PBEsol+SOC predicts that trigonal Eu1 In1 La1 Zn3 (No. 156) has a net magnetization of 1.19 Bohr magnetons per atom.
r2SCAN predicts that monoclinic Ge1 Pb3 Si2 (No. 8) has a calculated Eg of 0.00 eV.